At the PBEsol+DMFT level, Hf2N4TiVZr4 (Imm2, orthorhombic) shows a largest lasting moment of a d shell in the paramagnet of 0.246 μB, a largest instantaneous moment of a d shell of 1.885 μB and a mass enhancement of the quasiparticles of 1.102.
According to PBEsol+DMFT, Pt2Pd3 (I4/mmm) (+1.5% biaxial strain in the (110) plane) has a largest lasting moment of a d shell in the paramagnet of 0.103 μB, a largest instantaneous moment of a d shell of 0.782 μB and a mass enhancement of the quasiparticles of 1.098.
According to PBEsol+DMFT, TiAl2 intermetallic (P21/m, monoclinic) (on the lattice of NiAl2) has a largest lasting moment of a d shell in the paramagnet of 0.193 μB, a largest instantaneous moment of a d shell of 1.678 μB and a mass enhancement of the quasiparticles of 1.138.
At the PBEsol+DMFT level, V2IrC (R-3m) shows a largest lasting moment of a d shell in the paramagnet of 0.126 μB, a largest instantaneous moment of a d shell of 1.758 μB and a mass enhancement of the quasiparticles of 1.147.